Computed values

We ran MACE-MPA-0 (machine-learned potential) on TiGe2O6 (C222, no. 21) and found that its lowest zone-center optical phonon frequency (negative if imaginary) is -74.91 cm-1.
We ran r²SCAN on CdZn2SeTe2 (Cm) (on the lattice of CdZn2STe2) and found that its lowest zone-center optical phonon frequency (negative if imaginary) is 40.27 cm-1.
When HfNb3N4 (R-3m, no. 166) is calculated with PET-MAD-S 1.6 (machine-learned potential), the lowest zone-center optical phonon frequency (negative if imaginary) is -114.0 cm-1.
We ran PET-OMat-S (machine-learned potential) on In2GaAsSb2 (Imm2, no. 44) and found that its lowest zone-center optical phonon frequency (negative if imaginary) is 41.89 cm-1.
When TiO2 (Pnma) (+2.25% shear strain between [100] and [001]) is calculated with GFN1-xTB (tight binding) (remark: doubtful: it relaxed to a cell whose proportions differ from the given one's by over 8%), the lowest zone-center optical phonon frequency (negative if imaginary) is 17.30 cm-1.
We ran PBEsol on half-Heusler LuNiSb (+2.4% biaxial strain in the (111) plane) and found that its lowest zone-center optical phonon frequency (negative if imaginary) is 151.1 cm-1.
We ran PET-OMat-S (machine-learned potential) on Cd5Al3 (Amm2, no. 38) and found that its lowest zone-center optical phonon frequency (negative if imaginary) is 13.91 cm-1.
We ran MACE-MPA-0 (machine-learned potential) on Ga3PAsSb (Cm, no. 8) and found that its lowest zone-center optical phonon frequency (negative if imaginary) is 68.22 cm-1.
We ran MACE-MPA-0 (machine-learned potential) on Sr2RuNbO6 (I4/m, no. 87) and found that its lowest zone-center optical phonon frequency (negative if imaginary) is -45.10 cm-1.
When AlB3N3P (Pmm2, no. 25) is calculated with GFN1-xTB (tight binding), the lowest zone-center optical phonon frequency (negative if imaginary) is -243.6 cm-1.
We ran PBE on NiSi3P4 (I-42m, no. 121) (at 2 GPa) and found that its lowest zone-center optical phonon frequency (negative if imaginary) is 131.9 cm-1.
When ordered Sr0.5Ca0.5TiO3 (I-42m, no. 121) (-1.2% biaxial strain in the (001) plane) is calculated with r2SCAN+D3(BJ)-ATM, the lowest zone-center optical phonon frequency (negative if imaginary) is -28.78 cm-1, the average electronic part of the relative permittivity is 5.637, the direction-averaged n(0) is 2.374 and the linear birefringence (e-ray index minus o-ray index) is -0.007.
When TaW (Cmmm) (-3.6% biaxial strain in the (100) plane) is calculated with PBEsol, the lowest zone-center optical phonon frequency (negative if imaginary) is 150.6 cm-1.
When Hg2SSe (P-4m2) is calculated with PBE, the lowest zone-center optical phonon frequency (negative if imaginary) is 21.75 cm-1.
We ran SevenNet-0 (machine-learned potential) on C15 Au2Pb (+3.6% biaxial strain in the (110) plane) and found that its lowest zone-center optical phonon frequency (negative if imaginary) is 10.63 cm-1.
When MnTe (P6_3/mmc, no. 194) is calculated with PET-OMat-S (machine-learned potential) (remark: not the ground state), the lowest zone-center optical phonon frequency (negative if imaginary) is 105.4 cm-1.
We ran PBE on a two-dimensional structure of VS2 and found that its lowest zone-center optical phonon frequency (negative if imaginary) is 227.3 cm-1.
When a two-dimensional structure of Sb2Se2Te (+3% biaxial strain in its plane) is calculated with PBE, the lowest zone-center optical phonon frequency (negative if imaginary) is 39.13 cm-1.
When Mo3NbS5Se3 (P3m1) is calculated with GFN1-xTB (tight binding) (remark: doubtful: it relaxed to a cell whose proportions differ from the given one's by over 8%), the lowest zone-center optical phonon frequency (negative if imaginary) is 10.76 cm-1.
When Na4AuCuP2 (C2/m, no. 12) is calculated with PBE, the lowest zone-center optical phonon frequency (negative if imaginary) is 72.38 cm-1.
We ran PBEsol on O2-type LiCoO2 and found that its lowest zone-center optical phonon frequency (negative if imaginary) is 64.88 cm-1.
We ran MACE-MPA-0 (machine-learned potential) on WCu5 (R-3c, no. 167) and found that its lowest zone-center optical phonon frequency (negative if imaginary) is 58.44 cm-1.
We ran SevenNet-0 (machine-learned potential) on full-Heusler NbFe2Al and found that its lowest zone-center optical phonon frequency (negative if imaginary) is 152.6 cm-1.
We ran PET-OMat-S (machine-learned potential) on MnFeTiO5 (Cm) and found that its lowest zone-center optical phonon frequency (negative if imaginary) is 98.70 cm-1.